According to r2SCAN, the Σ41 (338)[1-10] symmetric tilt grain boundary in bcc W (remark: this method missed its lab check) has a grain boundary energy of 2.482 J/m² and an excess volume per area of 0.30 Å.
According to r2SCAN, the asymmetric 19° grain boundary (5 2 -7 -16)/(1 5 -6 -17) in hcp Ru (remark: not checked against measurements) has a grain boundary energy of 2.19 J/m².
According to RPBE, the Σ89 (850)[001] symmetric tilt grain boundary in fcc Ir (remark: the same calculation in r2SCAN missed its lab check) has a grain boundary energy of 1.829 J/m².
At the PBEsol level, the Σ75 (7-51)[11-2] symmetric tilt grain boundary in diamond-cubic Si (remark: not checked against measurements) shows a grain boundary energy of 0.430 J/m².
According to RPBE, the asymmetric 43.2° grain boundary (5 -8 4)/(-10 -2 1) (Σ35) in fcc Rh (remark: not checked against measurements) has a grain boundary energy of 1.55 J/m².
According to RPBE, the Σ11 (113)[1-10] symmetric tilt grain boundary in fcc Al (remark: the same calculation in r2SCAN missed its lab check; sensitive to the k-points) has a grain boundary energy of 0.169 J/m².